Calculated properties

1. single Ir adatom at an A-type step on Ir(111) with Mg in every other edge site: DFT (PBEsol) (remark: the same calculation in r2SCAN+rVV10 missed its lab check on barriers; the adatom is metastable, as it's lower once it enters or rearranges the surface; the added element's arrangement is assumed) hopping barrier on the upper terrace 0.564 eV, hopping barrier along the step's foot 1.456 eV, barrier for descending the step by a hop, from its upper edge 1.260 eV, Ehrlich-Schwoebel barrier by a hop (descent saddle less terrace saddle) 0.379 eV, barrier for descending the step by exchange, from its upper edge 0.264 eV, Ehrlich-Schwoebel barrier by exchange (descent saddle less terrace saddle) -0.618 eV
2. single Mn adatom at a densely packed step edge of Cu(100): RPBE (remark: the same calculation in r2SCAN+rVV10 missed its lab check on barriers) hopping barrier on the upper terrace 0.423 eV, hopping barrier along the step's foot 0.277 eV, barrier for descending the step by a hop, from its upper edge 0.660 eV, Ehrlich-Schwoebel barrier by a hop (descent saddle less terrace saddle) 0.326 eV, barrier for descending the step by exchange, from its upper edge 0.440 eV, Ehrlich-Schwoebel barrier by exchange (descent saddle less terrace saddle) 0.105 eV
3. single Ru adatom at an A step (with a square microfacet), with Sn in every third site of its edge, of Ru(0001): RPBE (remark: the same calculation in r2SCAN+rVV10 missed its lab check on barriers; the adatom is metastable, as it's lower once it enters or rearranges the surface; functionals disagree on its spin; the added element's arrangement is assumed) hopping barrier on the upper terrace 0.718 eV, hopping barrier along the step's foot 1.350 eV, barrier for descending the step by a hop, from its upper edge 0.841 eV, Ehrlich-Schwoebel barrier by a hop (descent saddle less terrace saddle) 0.380 eV, barrier for descending the step by exchange, from its upper edge 0.441 eV, Ehrlich-Schwoebel barrier by exchange (descent saddle less terrace saddle) -0.019 eV
4. a single Rh adatom at a close-packed step of Rh(100): r2SCAN+rVV10 (remark: this method missed its lab check on barriers; the program warned about an electronic state; the slab's magnetism may be an artefact) hopping barrier on the upper terrace 0.971 eV, hopping barrier along the step's foot 0.764 eV, barrier for descending the step by a hop, from its upper edge 1.359 eV, Ehrlich-Schwoebel barrier by a hop (descent saddle less terrace saddle) 0.501 eV, barrier for descending the step by exchange, from its upper edge 1.030 eV, Ehrlich-Schwoebel barrier by exchange (descent saddle less terrace saddle) 0.172 eV